{"formula": "Ti2Nb2CN3", "sg": "P4/mmm", "case": "(110) surface, 8.6 Å film", "xc": "r2SCAN+D3(BJ)", "calculated Eg [eV]": 0.00}
{"formula": "K8Au4P2BiSb", "sg": "Imm2, No. 44", "xc": "r2SCAN0", "calculated Eg [eV]": 2.31}
{"formula": "PuCl3", "sg": "P63/m", "case": "(0001) surface, 8.3 Å film", "xc": "DFT (r2SCAN)", "remark": "doubtful", "calculated Eg [eV]": 0.00}
{"formula": "Al4InAsSb4(11-20)", "sg": "R3m, No. 160", "case": "6.5-Å-thick slab", "xc": "DFT (r2SCAN)", "calculated Eg [eV]": 0.44}